Simulation summary

When a two-dimensional crystal of trigonal Ge2Al2S5 (P-3m1) (1L nanosheet) is calculated with rev-vdW-DF2, the EA is 5.51 eV.

When neutral interstitial zinc (Zn_{i}) in hcp Zn (P6_3/mmc) (36-site supercell) is calculated with DFT-PBE, the maximum host-atom displacement Δr_max is 0.586 angstrom.

When Sc2BiAlO6 (R-3) is calculated with B3LYP, the calculated energy gap is 4.43 eV.

When a neutral sulfur vacancy defect (VS) (site 2 of 6) in trigonal WTaS3Se (P3m1) (36-atom supercell, referenced to the pure elements) is calculated with r2SCAN+D3(BJ)-ATM+SOC (remark: doubtful: it includes the strain energy of another functional's geometry), the ΔEf is 3.87 eV.

When a (100)-oriented surface of orthorhombic Ag2CuSn (Pmn2_1) (4.6 Å slab) is calculated with DFT-PBEsol, the mean distance to the closest neighbouring atom is 2.747 angstrom, the slab thickness between the outermost nuclei is 2.515 angstrom and the smallest interatomic separation is 2.731 angstrom.

We ran rSCAN on Ge-I and found that its K0 is 73 GPa. When it is measured, the bulk modulus is 77.8 GPa (single crystal, 298 K, from single-crystal stiffnesses).

When a (100)-oriented surface of monoclinic Sc2InN3 (C2/m) (14.4 Å slab) is calculated with DFT-PBEsol, the mean distance to the closest neighbouring atom is 2.194 angstrom, the slab thickness between the outermost nuclei is 12.57 angstrom and the smallest interatomic separation is 2.066 angstrom.

When a (100)-oriented surface of tetragonal NbSiAs (P4/nmm) (10.4 Å slab) is calculated with DFT-PBEsol, the surface formation energy is 2.09 J m⁻².

We ran DFT-PBE on the (010) surface of WGeSi (Cmcm) (8.1 Å film) and found that its electron work function is 4.37 eV.

We ran PET-MAD-S 1.6 (machine-learned potential) on a neutral platinum vacancy defect (VPt) in Janus PtSSe (27-atom supercell, referenced to the pure elements) (remark: doubtful: it includes the strain energy of another functional's geometry) and found that its ΔEf is 2.49 eV.

We ran DFT-PBEsol on a (11-20)-oriented surface of hexagonal WP (P-6m2) (8.0 Å slab) and found that its D(E) averaged from about 0.2 eV below to about 0.2 eV above EF is 0.757 states/eV per atom.

We ran PET-OMat-S (machine-learned potential) on a neutral carbon vacancy defect (VC) (next to 6 Hf) in orthorhombic Hf3ZrC3N (Pmmm) (32-atom supercell, referenced to the pure elements) and found that its ΔEf is 1.96 eV.